Simulation summary

Within HSE06, Li2Pb2S3 [No. 12] is found to have a computed minimum direct energy gap of 1.72 eV.
The (211) surface of MgMo2O4 [Fd-3m] was studied in r2SCAN+U (remark: may be polar), where its surface energy σ equals 1.87 J m⁻².
Within r2SCAN, Pd2Sn3 [P63/mmc] is found to have a G of 32 GPa and an elastic modulus (E) of 87 GPa.
Within r2SCAN, a chlorine interstitial defect (Cl_i) in Ti4N5 [No. 87] is found to have a V(host + one Cl atom) − V(host) of 14.0 Å^3 and a change in total magnetization of the cell upon insertion of one Cl atom of 0.00 Bohr magnetons.
A (110) slab of CoNbO4 [No. 12] (atoms: as cut) was studied in band alignment in G0W0 (on r2SCAN's bands), where its quasiparticle ionisation energy (IE) from G_0W_0 equals 6.40 eV and its electron affinity χ at the G_0W_0 level equals 4.58 eV.
Within HSE06, Ag2CdSnTe3Se [No. 8] is found to have a computed energy gap of 0.57 eV.
epsilon-silver vanadium oxide [No. 12] was studied in r2SCAN+rVV10, where its incompressibility equals 92 GPa.
The (110) surface of RuAuBe2 [Fm-3m] was studied in RPA, on RPBE's structures, where its RPA adsorption energy of CO equals -1.94 eV.
Within an optimally tuned hybrid (PBE-based, with a spin-orbit correction), cubic cadmium selenide [No. 216] is found to have a computed band gap indirectness (E_dir − Eg) from the optimally tuned hybrid of 0.00 eV.
Within rev-vdW-DF2, BiAsSe3 [R3m] is found to have a formation energy of -0.22 eV atom⁻¹.
The (102) surface of CuHg2AlSe4 [I-42m] (against: water) was studied in band alignment (HSE06, as a correction to r2SCAN+rVV10), where its HER driving force of conduction-band electrons at pH 7 from HSE06 equals -0.87 eV, its band-edge overpotential for oxygen evolution χ(O₂) at pH 7 (HSE06) equals 0.52 eV and its lower of the HSE06 driving forces for hydrogen and oxygen evolution at pH 7 equals -0.87 eV.
A (110) slab of bismuth tetroxide (BiO2) [No. 15] was studied in r2SCAN, where its IP equals 5.13 eV.